First-principles data

r2SCAN+rVV10 gives the etch step (*Si)3Si(OH) + HBr(g) → (*Si)3SiBr + H2O(g) (HBr replacing OH) on silicon (111) with a full monolayer of OH, one on each top-layer atom (computational cell spanning 1.15 nm² in the surface plane) a product Si-Br bond length (new bond) of 2.28 Å.